DFT results

NbVO4 (I4_1md, tetragonal) by DFT (PBEsol) => formation enthalpy -2.62 eV atom⁻¹
Ag2W3O9 (P-3m1, trigonal) by DFT (PBE) (remark: doubtful: it includes the strain energy of another functional's geometry) => formation enthalpy -1.73 eV atom⁻¹